Computed values

According to Boltzmann equation in the hybrid HSE06, with Os's mass set to 300, OsSSi in Pmn2₁, no. 31 (temperature: 300, mass of: Os, mass: 300.0) has a share of the lattice thermal conductivity that is tunnelling between modes at 300 K by the Boltzmann equation in HSE06, with one element's mass changed of 0.16 %, a share of the heat-carrying phonons' scattering that is by four-phonon collisions at 300 K by the Boltzmann equation in HSE06, with one element's mass changed of 1.9 %, a free path beyond which half of the heat is carried at 300 K by the Boltzmann equation in HSE06, with one element's mass changed of 198.7 nm, a lattice thermal conductivity along a at 300 K by the Boltzmann equation in HSE06, with one element's mass changed of 46.06 W/(m K), a lattice thermal conductivity along b at 300 K by the Boltzmann equation in HSE06, with one element's mass changed of 36.82 W/(m K) and a lattice thermal conductivity along c at 300 K by the Boltzmann equation in HSE06, with one element's mass changed of 35.49 W/(m K). According to Boltzmann equation in the hybrid HSE06, with Mg's mass set to 4, Ga₂MgN₂ in R3̄m, no. 166 (temperature: 300, mass of: Mg, mass: 4.0) has a share of the lattice thermal conductivity that is tunnelling between modes at 300 K by the Boltzmann equation in HSE06, with one element's mass changed of 0.71 %, a share of the heat-carrying phonons' scattering that is by four-phonon collisions at 300 K by the Boltzmann equation in HSE06, with one element's mass changed of 3.5 %, a free path beyond which half of the heat is carried at 300 K by the Boltzmann equation in HSE06, with one element's mass changed of 103.5 nm, a lattice thermal conductivity along a at 300 K by the Boltzmann equation in HSE06, with one element's mass changed of 34.32 W/(m K), a lattice thermal conductivity along b at 300 K by the Boltzmann equation in HSE06, with one element's mass changed of 34.32 W/(m K) and a lattice thermal conductivity along c at 300 K by the Boltzmann equation in HSE06, with one element's mass changed of 35.87 W/(m K). At the Boltzmann equation in the hybrid HSE06, with N's mass set to 28 level, yttrium(III) nitride in P6₃/mmc, no. 194 (temperature: 300, mass of: N, mass: 28.0) shows a share of the lattice thermal conductivity that is tunnelling between modes at 300 K by the Boltzmann equation in HSE06, with one element's mass changed of 0.37 %, a share of the heat-carrying phonons' scattering that is by four-phonon collisions at 300 K by the Boltzmann equation in HSE06, with one element's mass changed of 5.9 %, a free path beyond which half of the heat is carried at 300 K by the Boltzmann equation in HSE06, with one element's mass changed of 84.4 nm, a lattice thermal conductivity along a at 300 K by the Boltzmann equation in HSE06, with one element's mass changed of 27.08 W/(m K), a lattice thermal conductivity along b at 300 K by the Boltzmann equation in HSE06, with one element's mass changed of 27.08 W/(m K) and a lattice thermal conductivity along c at 300 K by the Boltzmann equation in HSE06, with one element's mass changed of 61.10 W/(m K). According to Boltzmann equation in the hybrid HSE06, with Sr's mass set to 40, AlO₆Sr₂V in Fm3̄m, no. 225 (temperature: 300, grain: 20, mass of: Sr, mass: 40.0) has a share of the lattice thermal conductivity that is tunnelling between modes at 300 K by the Boltzmann equation in HSE06, with one element's mass changed of 11.16 %, a share of the heat-carrying phonons' scattering that is by four-phonon collisions at 300 K by the Boltzmann equation in HSE06, with one element's mass changed of 13.1 %, a free path beyond which half of the heat is carried at 300 K by the Boltzmann equation in HSE06, with one element's mass changed of 8.3 nm, a lattice thermal conductivity along a at 300 K by the Boltzmann equation in HSE06, with one element's mass changed of 8.15 W/(m K), a lattice thermal conductivity along b at 300 K by the Boltzmann equation in HSE06, with one element's mass changed of 8.15 W/(m K) and a lattice thermal conductivity along c at 300 K by the Boltzmann equation in HSE06, with one element's mass changed of 8.15 W/(m K). At the Boltzmann equation in the hybrid HSE06, with Sc's mass set to 79 level, ScHSe in P-6m2 (temperature: 300, grain: 20, mass of: Sc, mass: 79.0) shows a share of the lattice thermal conductivity that is tunnelling between modes at 300 K by the Boltzmann equation in HSE06, with one element's mass changed of 0.14 %, a share of the heat-carrying phonons' scattering that is by four-phonon collisions at 300 K by the Boltzmann equation in HSE06, with one element's mass changed of 13.6 %, a free path beyond which half of the heat is carried at 300 K by the Boltzmann equation in HSE06, with one element's mass changed of 46.5 nm, a lattice thermal conductivity along a at 300 K by the Boltzmann equation in HSE06, with one element's mass changed of 24.05 W/(m K), a lattice thermal conductivity along b at 300 K by the Boltzmann equation in HSE06, with one element's mass changed of 24.05 W/(m K) and a lattice thermal conductivity along c at 300 K by the Boltzmann equation in HSE06, with one element's mass changed of 32.79 W/(m K).